SrLaPt10 (Pmmm) / DFT-r2SCAN / number of 5d electrons per lanthanum atom in filled states 2.0 / normalized first moment of the occupied La 5d projected density of states about E$_F$ -3.38 eV / number of 4f electrons per lanthanum atom in filled states 0.2 / normalized first moment of the occupied La 4f projected density of states about E$_F$ -2.16 eV / number of 5d electrons per platinum atom in filled states 9.0 / normalized first moment of the occupied Pt 5d projected density of states about E$_F$ -3.25 eV
Ti$_2$Pt$_2$In (P4/mbm) / DFT-r2SCAN / number of 5p electrons per indium atom in filled states 2.5 / normalized first moment of the occupied In 5p projected density of states about E$_F$ -3.50 eV
FeV$_5$(PO$_4$)$_6$ (P1) / r2SCAN+U / number of 2p electrons per oxygen atom in filled states 5.0 / centroid of the occupied O 2p PDOS (E$_{VBM}$ = 0) -4.72 eV
Ba$_2$Pt$_4$Ga$_3$Bi (P$\bar{4}$m2) / DFT-r2SCAN / number of 5p electrons per barium atom in filled states 5.9 / normalized first moment of the occupied Ba 5p projected density of states about E$_F$ -13.29 eV / number of 5d electrons per platinum atom in filled states 9.1 / normalized first moment of the occupied Pt 5d projected density of states about E$_F$ -3.15 eV / number of 4s electrons per gallium atom in filled states 1.4 / normalized first moment of the occupied Ga 4s projected density of states about E$_F$ -6.36 eV
LaGa$_2$Al (Cmcm) / DFT-r2SCAN / number of 5d electrons per lanthanum atom in filled states 2.3 / normalized first moment of the occupied La 5d projected density of states about E$_F$ -2.02 eV / number of 4f electrons per lanthanum atom in filled states 0.1 / normalized first moment of the occupied La 4f projected density of states about E$_F$ -1.35 eV / number of 4s electrons per gallium atom in filled states 1.1 / normalized first moment of the occupied Ga 4s projected density of states about E$_F$ -5.88 eV
La3AcZr4O14 (R-3m) / DFT-r2SCAN / number of 5d electrons per lanthanum atom in filled states 1.1 / centroid of the occupied La 5d PDOS (E$_{VBM}$ = 0) -2.24 eV / number of 4f electrons per lanthanum atom in filled states 0.2 / centroid of the occupied La 4f PDOS (E$_{VBM}$ = 0) -1.24 eV / number of 6d electrons per actinium atom in filled states 1.0 / centroid of the occupied Ac 6d PDOS (E$_{VBM}$ = 0) -2.27 eV
Ca$_3$Co$_4$As$_4$ (I$\bar{4}$3m) / DFT-r2SCAN / number of 3d electrons per cobalt atom in filled states 8.0 / normalized first moment of the occupied Co 3d projected density of states about E$_F$ -2.16 eV / number of 4s electrons per arsenic atom in filled states 1.7 / normalized first moment of the occupied As 4s projected density of states about E$_F$ -11.98 eV / number of 4p electrons per arsenic atom in filled states 4.2 / normalized first moment of the occupied As 4p projected density of states about E$_F$ -4.10 eV
PbInIO$_6$ (P312) / DFT-r2SCAN / number of 6s electrons per lead atom in filled states 1.9 / centroid of the occupied Pb 6s PDOS (E$_{VBM}$ = 0) -5.34 eV / number of 6p electrons per lead atom in filled states 0.8 / centroid of the occupied Pb 6p PDOS (E$_{VBM}$ = 0) -3.62 eV / number of 5s electrons per indium atom in filled states 0.5 / centroid of the occupied In 5s PDOS (E$_{VBM}$ = 0) -5.63 eV
AgSn$_2$Sb$_2$ (C2/m) / r2SCAN+rVV10 / number of 4d electrons per silver atom in filled states 9.8 / normalized first moment of the occupied Ag 4d projected density of states about E$_F$ -4.81 eV / number of 5s electrons per tin atom in filled states 1.6 / normalized first moment of the occupied Sn 5s projected density of states about E$_F$ -6.80 eV / number of 5p electrons per tin atom in filled states 2.4 / normalized first moment of the occupied Sn 5p projected density of states about E$_F$ -3.34 eV
C$_{20}$H$_{44}$N$_4$NiO$_4$P$_2$S$_4$ (P$\bar{1}$) / r2SCAN+rVV10 / number of 3p electrons per sulfur atom in filled states 4.5 / centroid of the occupied S 3p PDOS (E$_{VBM}$ = 0) -2.64 eV
CsCuPuSe$_3$ (Cmcm) / r2SCAN+rVV10 / number of 5p electrons per cesium atom in filled states 6.0 / centroid of the occupied Cs 5p PDOS (E$_{VBM}$ = 0) -8.38 eV / number of 3d electrons per copper atom in filled states 9.7 / centroid of the occupied Cu 3d PDOS (E$_{VBM}$ = 0) -2.04 eV / number of 6d electrons per plutonium atom in filled states 2.5 / number of 5f electrons per plutonium atom in filled states 5.1
Ti$_3$V$_3$Pt$_2$ (Pmm2) / DFT-r2SCAN / number of 3d electrons per titanium atom in filled states 3.0 / normalized first moment of the occupied Ti 3d projected density of states about E$_F$ -1.66 eV / number of 3d electrons per vanadium atom in filled states 3.9 / normalized first moment of the occupied V 3d projected density of states about E$_F$ -1.54 eV / number of 5d electrons per platinum atom in filled states 8.8 / normalized first moment of the occupied Pt 5d projected density of states about E$_F$ -4.48 eV
Tl$_3$Y$_2$SbSe$_6$ (C2/m) / r2SCAN+rVV10 / number of 5p electrons per antimony atom in filled states 2.3 / number of 4p electrons per selenium atom in filled states 4.6 / centroid of the occupied Se 4p PDOS (E$_{VBM}$ = 0) -2.63 eV
Ag6AuF12 (P-1) / DFT-r2SCAN / number of 4d electrons per silver atom in filled states 9.6 / centroid of the occupied Ag 4d PDOS (E$_{VBM}$ = 0) -1.71 eV / number of 5d electrons per gold atom in filled states 8.7 / centroid of the occupied Au 5d PDOS (E$_{VBM}$ = 0) -3.75 eV / number of 2p electrons per fluorine atom in filled states 5.6 / centroid of the occupied F 2p PDOS (E$_{VBM}$ = 0) -4.00 eV
K2NpCl6 (C2/m) / r2SCAN+U / number of 3p electrons per potassium atom in filled states 6.0 / centroid of the occupied K 3p PDOS (E$_{VBM}$ = 0) -11.95 eV / number of 6d electrons per neptunium atom in filled states 2.2 / number of 5f electrons per neptunium atom in filled states 3.8 / centroid of the occupied Np 5f PDOS (E$_{VBM}$ = 0) -0.73 eV / number of 3p electrons per chlorine atom in filled states 5.4
CsRbPd$_2$O$_4$ (Amm2) / DFT-r2SCAN / number of 5p electrons per cesium atom in filled states 5.9 / normalized first moment of the occupied Cs 5p projected density of states about E$_F$ -7.68 eV / number of 4p electrons per rubidium atom in filled states 6.0 / normalized first moment of the occupied Rb 4p projected density of states about E$_F$ -10.44 eV / number of 4d electrons per palladium atom in filled states 8.2 / normalized first moment of the occupied Pd 4d projected density of states about E$_F$ -2.86 eV